Simulation summary

Crystal & Case & Method & Remark & Result \\
\hline
monoclinic HfO$_2$ & substitutional Ca impurity at the Hf site complexed with a substitutional In impurity at the Hf site & hybrid DFT (HSE06) & the host may rearrange around Ca_Hf–In_Hf(0) & net magnetic moment of the defect with charge 0 1 Bohr magnetons \\
zinc-blende CSi & substitutional B impurity at the C site complexed with a vacancy on the Si sublattice & hybrid DFT (HSE06) & B_C–v_Si(0) can rearrange into a lower defect & net magnetic moment of the defect with charge 0 1 Bohr magnetons \\
m-O$_2$Zr & substitutional Ca impurity at the Zr site complexed with a substitutional Sr impurity at the Zr site & hybrid DFT (HSE06) & the host may rearrange around Ca_Zr–Sr_Zr(+1); a lower state of Ca_Zr–Sr_Zr(+1) may be missing & net magnetic moment of the defect with charge +1 1 Bohr magnetons \\
ZB AsGa & substitutional S impurity at the As site complexed with the H interstitial & hybrid DFT (HSE06) & - & net magnetic moment of the defect with charge +2 0 Bohr magnetons; net magnetic moment of the defect with charge 0 0 Bohr magnetons \\